| crystal | space group | functional | mean electron mass [m_e] |
|---|---|---|---|
| Ca2AgWO6 | P1 | r²SCAN | 3.70 |
| AuCsK₂O₂ | Pnma | r²SCAN | 1.30 |